When interstitial F at the SiO2/Si(001) interface, abrupt model (0.84×10¹⁴ per cm²) is calculated with r2SCAN (remark: another sort of site lies lower; includes band bending; an idealized interface; this method failed its lab check), the dopant-induced potential step at the SiO2/Si interface (positive when SiO2 bands rise relative to Si) is 0.24 eV.
When P21/c La2SiO5(10-1) on Fm-3m LaN(100) is calculated with r2SCAN+rVV10, the work of separation per unit area is 0.75 J m⁻², the shortest interatomic distance across the interface is 2.40 Å and the interface dipole potential step ΔV is 0.59 eV.
We ran r2SCAN+rVV10 on WC(10-10) (P-6m2) grown on Sb2Se3(100) (Pnma) and found that its shortest interatomic distance across the interface is 2.00 Å and its interface dipole potential step ΔV is 0.47 eV.
When an a-SiO2/largely crystalline HfO2 stack with a dipole layer of 75% Sn/25% Tc oxide is calculated with r2SCAN (remark: a learned potential made the glass), the gate threshold voltage shift is 0.016 V, the added thickness is 3.597 Å and the energy per cation relative to the crystalline oxide is 0.608 eV.
When largely disordered LaRe on amorphous HfO2 with 2 O/nm² between them is calculated with r2SCAN (remark: a learned potential made the glass), the vacuum work function of the separated metal slab is 2.818 eV and the rigid work of separation is 3.702 J m⁻².
We ran r2SCAN on S_Ge or S_Si at the Ge/Si0.25Ge0.75(001) heterointerface (0.79×10¹⁴ per cm²) (remark: the alloy is an ordered stand-in) and found that its bulk-to-interface segregation energy ΔE_seg (Si0.25Ge0.75 bulk reference) is -0.01 eV and its interfacial segregation energy (Ge bulk reference) is -0.06 eV.
When monolayer PtTeS stacked on monolayer GaS is calculated with r2SCAN+rVV10, the adhesion energy is 13.80 meV Å⁻², the interlayer distance is 3.334 Å and the potential step due to the interface dipole is 0.188 eV.
When an OsO2 contact on Ge(110) is calculated with r2SCAN with HSE06 band edges (remark: this method failed its lab check), the E_c − E_F at the interface is 0.12 eV and the E_F − E_v at the interface is 0.53 eV.
When I4/mmm TiH2(101) on P6/mmm MgB2(0001) is calculated with r2SCAN+rVV10, the work of separation per unit area is 4.89 J m⁻², the shortest interatomic distance across the interface is 2.16 Å and the Φ(TiH2) − Φ(MgB2) is -1.79 eV.
When crystalline Ni3Al on amorphous ZrO2 is calculated with r2SCAN (remark: a learned potential made the glass), the vacuum work function of the separated metal slab is 4.679 eV and the rigid work of separation is 2.009 J m⁻².
When Nb3Ga2 on N-terminated diamond(110) is calculated with r2SCAN with HSE06 band edges (remark: this method failed its lab check), the E_c − E_F at the interface is 2.88 eV and the E_F − E_v at the interface is 2.42 eV.
We ran r2SCAN+rVV10 with HSE06 band edges on R-3m Bi2Te2Se(0001) on P4/nmm WO3(001) and found that its ΔE_v (Bi2Te2Se relative to WO3) is 1.95 eV.
When an YSn3 contact on GaN(10-10) is calculated with r2SCAN with HSE06 band edges (remark: this method failed its lab check), the E_c − E_F at the interface is 1.09 eV and the E_F − E_v at the interface is 2.06 eV.
We ran r2SCAN with HSE06 band edges on a Mo3Si contact on InGaAs2(110) (remark: this method failed a lab check: a barrier's change between two contacts on one III–V crystal; this method failed a lab check: a barrier's change between two nitrides or other such compounds on Si or Ge) and found that its E_c − E_F at the interface is -0.16 eV and its E_F − E_v at the interface is 0.68 eV.
When a TiSi contact on AlP(001) is calculated with r2SCAN with HSE06 band edges (remark: this method failed a lab check: a barrier's change between two contacts on one III–V crystal; this method failed a lab check: a barrier's change between two nitrides or other such compounds on Si or Ge), the E_c − E_F at the interface is 0.50 eV and the E_F − E_v at the interface is 1.75 eV.
We ran r2SCAN on tantalum containing dissolved osmium at 700 kelvin and found that its free energy of grain boundary segregation is -0.171 eV, its minimum segregation energy is -0.063 eV and its solute misfit volume is -5.485 Å3.
When Y2C3(100) (I-43d) grown on K2HgO2(001) (I4/mmm) is calculated with r2SCAN+rVV10, the shortest interatomic distance across the interface is 2.00 Å and the interface dipole potential step ΔV is 1.71 eV.
We ran r2SCAN+rVV10 on TaN(100) (Fm-3m) grown on BaAgP(10-10) (P63/mmc) and found that its shortest interatomic distance across the interface is 2.22 Å and its interface dipole potential step ΔV is -0.25 eV.
We ran r2SCAN+rVV10 on a Rh(001) coating on ZrN(110) (rock salt structure) and found that its interface separation energy is 4.46 J m⁻², its interfacial work of adhesion (bounded above by 2γ of the metal) is 4.46 J m⁻², its angle of contact is 63 deg and its interfacial distance is 1.98 Å.
When CaAg(010) (Cmcm) grown on Cu3Sn(100) (Pmmn) is calculated with r2SCAN+rVV10, the work of separation per unit area is 1.66 J m⁻², the shortest interatomic distance across the interface is 2.70 Å and the Φ(CaAg) − Φ(Cu3Sn) is -2.11 eV.
We ran r2SCAN+rVV10 with HSE06 band edges on the Co2Si(101) (Pnma)/CaMg2As2(0001) (P-3m1) interface (remark: this method failed a lab check: a barrier's change between two metals on one substrate) and found that its E_c − E_F at the interface is 0.54 eV and its E_F − E_v at the interface is 1.31 eV.
When Nd0.6B0.4O1.09N0.27 deposited on GaN is calculated with r2SCAN with hybrid band edges (remark: a learned potential made the glass; 4f levels left out), the valence-band offset ΔE_v (barrier for holes) is 0.186 eV.
We ran r2SCAN+rVV10 on a Ni(111) coating on Li2SiO3(100) (lithium metasilicate structure) and found that its interfacial distance is 2.30 Å.
We ran r2SCAN+rVV10 on Ti5Si3(10-10) (P63/mcm) grown on Mg3P2O8(011) (P21/c) and found that its shortest interatomic distance across the interface is 2.05 Å and its interface dipole potential step ΔV is 0.02 eV.
We ran r2SCAN+rVV10 on YOF(0001) (R-3m) grown on HfSiO4(100) (I41/amd) and found that its work of separation per unit area is 1.11 J m⁻², its shortest interatomic distance across the interface is 1.97 Å and its interface dipole potential step ΔV is -1.00 eV.
We ran r2SCAN on an IrSn contact on AlGaN2(000-1) and found that its specific interfacial energy is 2.00 J m⁻².
We ran r2SCAN with HSE06 band edges on a La4Rh3 contact on AlGaAs2(001) (remark: this method failed its lab check) and found that its E_c − E_F at the interface is 0.56 eV and its E_F − E_v at the interface is 1.18 eV.
When Si0.6Zr0.4O1.71N0.19 deposited on 4H-SiC is calculated with dielectric-dependent PBE0 (remark: a learned potential made the glass), the theoretical band-gap energy of the gate insulator is 6.633 eV.
We ran r2SCAN with HSE06 band edges on a Gd contact on BP(110) (remark: this method failed a lab check: a barrier's change between two contacts on one III–V crystal; this method failed a lab check: a barrier's change between two nitrides or other such compounds on Si or Ge; 4f levels left out) and found that its E_c − E_F at the interface is 1.46 eV and its E_F − E_v at the interface is 0.49 eV.
When the PdBi2/1L arsenene contact is calculated with r2SCAN+rVV10 with HSE06 band edges (remark: this method failed a lab check: a barrier's change between two contacts, against spectra), the E_c − E_F at the interface is 0.517 eV and the E_F − E_v at the interface is 1.588 eV.
We ran r2SCAN+rVV10 on Fm-3m Pt(111) on P42/mnm SnO2(101) (remark: this method failed a lab check: work of separation) and found that its work of separation per unit area is 2.29 J m⁻².
We ran r2SCAN on an YPd3 contact on InAlP2(001) and found that its specific interfacial energy is 0.15 J m⁻².